[TASK] O vacancy with added H near the interface of monoclinic HfO₂(001) on amorphous SiO₂, m-HfO₂ side of interface 1, defect-interface separation 0.7 Å (remark: one site in one model; shallow levels aren't counted; the passivant doesn't stay bonded at the defect; includes a wider rearrangement of the stack; its rebonding leaves an atom further out short of a bond; its depth differs with its charge): favoured charge state with the Fermi level at the valence band edge of monoclinic HfO₂ = 3 e, most stable charge state with the Fermi level at the conduction-band minimum of monoclinic HfO₂ = -1 e